Computed values

compound	space group	system	functional	result
Pb2MoWO8	I-4	-3% uniaxial strain along [110], other dimensions held	GGA-PBE	energy relative to the unstrained cell 5.749 meV/atom; uniaxial stress, positive in tension -4.107 GPa
HfGeSiN4	Cm	biaxial ε∥ = -2.4%, (001) plane	GGA-PBE	energy relative to the unstrained cell 17.25 meV/atom; mean in-plane stress, positive in tension -10.41 GPa
NiAs-type SnIr	-	uniaxial strain ∥ [1-100]: +4.5%	PET-OMat-S (machine-learned potential)	energy relative to the unstrained cell 11.22 meV/atom; uniaxial stress, positive in tension 4.104 GPa
Mo3NbS8	Imm2	biaxial ε∥ = +0.8%, (010) plane	PBE+D3(BJ)	energy relative to the unstrained cell 1.859 meV/atom; mean in-plane stress, positive in tension 2.084 GPa
WO3	P4/nmm	-0.8% biaxial strain in the (001) plane	DFT-LDA	energy relative to the unstrained cell 3.058 meV/atom; mean in-plane stress, positive in tension -3.869 GPa
HfZr4N5	C2/m	+4.5% shear strain between [010] and [100]	MACE-MPA-0 (machine-learned potential)	energy relative to the unstrained cell 12.55 meV/atom; shear stress 7.399 GPa
Al2GaScP4	P4/mmm	biaxial ε∥ = +2%, (001) plane	GFN1-xTB (tight binding)	energy relative to the unstrained cell 7.700 meV/atom; mean in-plane stress, positive in tension 3.473 GPa
ordered Sn0.625Si0.375	P3m1	biaxial ε∥ = -1.5%, (0001) plane	MACE-MPA-0 (machine-learned potential)	energy relative to the unstrained cell 3.703 meV/atom; mean in-plane stress, positive in tension -1.353 GPa